First-principles data

| crystal | space group | system | method | remark | result | observed |
|---|---|---|---|---|---|---|
| chalcopyrite copper indium selenide(110) surface | - | 8.3 Å film | DFT-LDA | - | EA 4.76 eV | CuInSe2 (I-42d): electron affinity = 4.58 eV |
| AlVO4 | I-4m2 | Zn substituting for Al, 1 in 5 | DFT-LDA | doubtful | total spin magnetic moment of the cell 0.000 Bohr magnetons; maximum site-projected spin moment 0.000 Bohr magnetons | - |
| monoclinic Au2SnS3 | Cc, No. 9 | neutral S vacancy (site 1 of 3), 36-atom cell, from the pure elements | r²SCAN | - | formation energy E_f 1.31 eV | - |
| rhombohedral GeSb2Se2Te2 | R3m, No. 160 | ultrathin sheet, 1 layer | rev-vdW-DF2 | doubtful | EA 4.46 eV | - |
| orthorhombic ordered Mg0.5Zn0.5O(100) surface | Pmn21, No. 31 | 4.9 Å film | GGA-PBEsol | - | surface formation energy 1.28 J/m^2 | - |
| AuCuIn | Cmcm | (001) surface, 9.1 Å film | GGA-PBE | - | surface formation energy 0.76 J/m^2 | - |
| CsCl-type MgPd | Pm-3m, No. 221 | - | GGA-PBE | - | D(E) averaged from about 0.2 eV below to about 0.2 eV above EF 0.458 states/eV per atom | - |
| orthorhombic MgZnSi2O6 | I222, No. 23 | - | PBE+D3(BJ) | doubtful: it includes the strain energy of another functional's geometry | alloy formation enthalpy from the Ibam parent compounds ZnSiO3 and MgSiO3 -4.182 meV atom⁻¹ | - |
| cubic zinc telluride (ZnTe) | F-43m, No. 216 | (110)-oriented surface, 10.7 Å film | r2SCAN+D3(BJ) | - | computed band gap 2.15 eV | bulk ZnTe (cubic, F-43m): band gap = 2.26 eV (300 K) |
| trigonal Ti2NCl | P-3m1, No. 164 | - | MACE-MPA-0 (machine-learned potential) | doubtful: it relaxed to a cell whose proportions differ from the given one's by over 8% | elastic constant C44 34.22 GPa; ν_VRH 0.262; longitudinal sound velocity vl (polycrystalline) 6.356 km s⁻¹; speed of sound (shear waves, polycrystal) 3.611 km s⁻¹; θD^el 509.9 K | - |
| Al2PSb | P-4m2 | - | DFT-LDA | - | computed largest Eg near the Fermi energy 0.543 eV; computed gap between the highest occupied and lowest unoccupied levels 0.543 eV | - |
| trigonal Al2Cu(11-20) surface | P-3m1, No. 164 | 4.3 Å film | DFT-LDA | doubtful | D(E) averaged from about 0.2 eV below to about 0.2 eV above EF 0.342 states/eV per atom | - |